Calculated properties

Nb3CoBi in P21/m by PBEsol -> density of states within about 0.4 eV of the Fermi energy 0.794 states/eV per atom, GH 56.33 GPa, Hill-averaged Young's modulus 149.8 GPa, Poisson's ratio from the Hill-averaged bulk and shear moduli 0.330, longitudinal acoustic velocity (polycrystalline average) 4.704 km s⁻¹, speed of sound (shear waves, polycrystal) 2.372 km s⁻¹
D019 Ir3W, zirconium dopant on a tungsten site, 1 out of 6 by r2SCAN+rVV10 -> density of states within about 0.4 eV of the Fermi energy 0.466 states/eV per atom
L12 Rh3Ta in #221 by PBEsol -> density of states within about 0.4 eV of the Fermi energy 0.598 states/eV per atom
TaWS2Se2 in R3m, neutral S vacancy (next to 3 W), 24-atom cell by HSE06 -> density of states within about 0.4 eV of the Fermi energy 0.291 states/eV per atom
Zn2AgPd9 in #123 by PBEsol -> density of states within about 0.4 eV of the Fermi energy 0.862 states/eV per atom
Ag5Mg5Ba2 in #47 by r2SCAN -> density of states within about 0.4 eV of the Fermi energy 0.513 states/eV per atom
Cd2Zn2Pd4Pt3NiSc4 in #42 by SG4 -> density of states within about 0.4 eV of the Fermi energy 0.474 states/eV per atom
WNbS4 in #1, neutral hydrogen in an interstitial position, supercell of 36 atoms by r2SCAN-L -> density of states within about 0.4 eV of the Fermi energy 0.389 states/eV per atom
ScYAsSe in #160, neutral yttrium vacancy, supercell of 52 atoms by HISS -> density of states within about 0.4 eV of the Fermi energy 0.352 states/eV per atom
Zn4Au3RhLa2 in #115, neutral antisite rhodium on the gold sublattice (4-fold site), supercell of 30 atoms by HISS -> density of states within about 0.4 eV of the Fermi energy 0.433 states/eV per atom
CoFe7 in #123, aluminum dopant on an iron site (site 1 of 4), 1 out of 28 by r2SCAN -> density of states within about 0.4 eV of the Fermi energy 0.565 states/eV per atom, spin polarization ratio near the Fermi energy -36.81 %, total spin moment ms of the cell 75.41 μB, largest local magnetic moment (spin contribution) 2.682 μB
CdNi4Yb in #216 by r2SCAN (remark: 4f moments left out) -> density of states within about 0.4 eV of the Fermi energy 0.886 states/eV per atom, spin polarization ratio near the Fermi energy -43.86 %, largest local magnetic moment (spin contribution) 0.392 μB
Fe2YLaCGe2 in #8, neutral carbon vacancy, supercell of 28 atoms by PBEsol -> density of states within about 0.4 eV of the Fermi energy 0.690 states/eV per atom, spin polarization ratio near the Fermi energy -11.46 %, total spin moment ms of the cell 1.018 μB, largest local magnetic moment (spin contribution) 1.245 μB
NiSeS, 2D form by PBEsol -> density of states within about 0.4 eV of the Fermi energy 0.476 states/eV per atom
In4La3Ge in #140, thallium dopant on an indium site, 1 out of 16 by HSE06 (remark: doubtful: the cells may differ in a second way, such as a distortion that only some of them made, so their differences needn't come from the stated change) -> density of states within about 0.4 eV of the Fermi energy 0.477 states/eV per atom
Zr3Hf2YN6 in #2 by LDA -> density of states within about 0.4 eV of the Fermi energy 0.299 states/eV per atom
Rb2TcF6 in P-3m1 by PBEsol (remark: doubtful: the average over energy may be far from the value at the Fermi level itself, and can even change the other way) -> density of states within about 0.4 eV of the Fermi energy 0.927 states/eV per atom
In6Au5Sb4 in #1, cadmium dopant on an indium site (site 5 of 6), 1 out of 12 by HSE06 -> density of states within about 0.4 eV of the Fermi energy 0.314 states/eV per atom
Sr2Ga3Al in P-6m2 by r2SCAN -> density of states within about 0.4 eV of the Fermi energy 0.397 states/eV per atom
AlMo4Nb5 in #123, neutral antisite niobium on the molybdenum sublattice (8-fold site), supercell of 40 atoms by HSE06 -> density of states within about 0.4 eV of the Fermi energy 0.512 states/eV per atom
TaTi2WMo2 in P4/mmm by r2SCAN+SOC -> density of states within about 0.4 eV of the Fermi energy 1.269 states/eV per atom, excess enthalpy over a mechanical mixture of P4/mmm TaW3Mo2 and P4/mmm TaTi3Mo2 45.84 meV per atom
Ti3W5 in C2/m by optB86b-vdW -> density of states within about 0.4 eV of the Fermi energy 0.982 states/eV per atom
Pt3Ir3Mo2 in #6 by LDA -> density of states within about 0.4 eV of the Fermi energy 1.005 states/eV per atom
PtCaGeSi2 in #107, arsenic dopant on a germanium site, 1 out of 9 by r2SCAN+SOC -> density of states within about 0.4 eV of the Fermi energy 0.259 states/eV per atom
tetragonal YSi2, silver dopant on a silicon site, 1 out of 20 by r2SCAN -> density of states within about 0.4 eV of the Fermi energy 0.391 states/eV per atom
InCu2Sc2 in #127, nickel dopant on a copper site, 1 out of 12 by MS-PBEl -> density of states within about 0.4 eV of the Fermi energy 0.639 states/eV per atom
Pt2Te3 in #12, lithium dopant on a platinum site (next to 3 Pt and 3 Te), 1 out of 12 by r2SCAN -> density of states within about 0.4 eV of the Fermi energy 0.341 states/eV per atom
2H-NbS2, carbon dopant on a sulfur site, 1 out of 16 by GFN1-xTB (tight binding) (remark: doubtful: it relaxed to a cell whose proportions differ from the given one's by over 8%) -> density of states within about 0.4 eV of the Fermi energy 0.876 states/eV per atom
Ba2AuZn3 in Fmmm, Ga substituting for Au, 1 in 4 by HSE06 -> density of states within about 0.4 eV of the Fermi energy 0.599 states/eV per atom
Cr23C6 in #225, lutetium dopant on a chromium site (3-fold site), 1 out of 23 by optB88-vdW -> density of states within about 0.4 eV of the Fermi energy 0.855 states/eV per atom
CdCu2GeSe2Te2 in #42 by HSE06 -> density of states within about 0.4 eV of the Fermi energy 0.010 states/eV per atom, GH 23.32 GPa, Hill-averaged Young's modulus 61.05 GPa, Poisson's ratio from the Hill-averaged bulk and shear moduli 0.309
AlB2-type CrB2, phosphorus dopant on a boron site, doped with 25% phosphorus by PBEsol -> density of states within about 0.4 eV of the Fermi energy 0.716 states/eV per atom, spin polarization ratio near the Fermi energy -0.07 %, total spin moment ms of the cell 0.234 μB, largest local magnetic moment (spin contribution) 0.116 μB